DFT results

monoclinic La6AuS5 (C2/m, monoclinic) by r2SCAN+rVV10 => n(La 5d) per atom summed over filled states 2.1, n(La 4f) per atom summed over filled states 0.2, occupied La 4f band center relative to the Fermi level -2.80 eV, n(Au 5d) per atom summed over filled states 9.5, occupied Au 5d band center relative to the Fermi level -5.33 eV, n(S 3p) per atom summed over filled states 4.5
NH4MgPO4·6H2O (Pmn21) by r2SCAN+rVV10 => n(O 2p) per atom summed over filled states 5.1, occupied O 2p band center relative to the valence band maximum -3.03 eV
ScInAl (P-6m2) by r²SCAN => n(Sc 3d) per atom summed over filled states 2.0, occupied Sc 3d band center relative to the Fermi level -1.69 eV, n(In 5s) per atom summed over filled states 1.0, occupied In 5s band center relative to the Fermi level -6.79 eV, n(In 5p) per atom summed over filled states 2.4, occupied In 5p band center relative to the Fermi level -3.46 eV
cubic K3HTe (Pm-3m, cubic) by r2SCAN+rVV10 => n(Te 5p) per atom summed over filled states 5.3, occupied Te 5p band center relative to the valence band maximum -0.45 eV
Rb2PbCeSe4 (P2/m) by r2SCAN+rVV10 => n(Ce 4f) per atom summed over filled states 1.0, occupied Ce 4f band center relative to the valence band maximum -0.97 eV, n(Se 4p) per atom summed over filled states 4.7, occupied Se 4p band center relative to the valence band maximum -1.67 eV
monoclinic V(NH3)3F3 (P21/c, monoclinic) by r2SCAN+U+rVV10 => n(V 3d) per atom summed over filled states 3.0, occupied V 3d band center relative to the valence band maximum -2.05 eV, n(N 2p) per atom summed over filled states 4.3, occupied N 2p band center relative to the valence band maximum -6.15 eV, n(H 1s) per atom summed over filled states 0.4, occupied H 1s band center relative to the valence band maximum -7.70 eV
CrPd9Cu2 (P4/mmm) by r²SCAN => n(Cr 3d) per atom summed over filled states 4.8, occupied Cr 3d band center relative to the Fermi level -1.80 eV, n(Pd 4d) per atom summed over filled states 9.3, occupied Pd 4d band center relative to the Fermi level -2.71 eV, n(Cu 3d) per atom summed over filled states 9.8, occupied Cu 3d band center relative to the Fermi level -2.03 eV
orthorhombic CuRuF7 (Imma, orthorhombic) by r2SCAN+U => n(Cu 3d) per atom summed over filled states 9.1, occupied Cu 3d band center relative to the valence band maximum -2.93 eV, n(Ru 4d) per atom summed over filled states 5.2, occupied Ru 4d band center relative to the valence band maximum -4.24 eV, n(F 2p) per atom summed over filled states 5.5, occupied F 2p band center relative to the valence band maximum -3.12 eV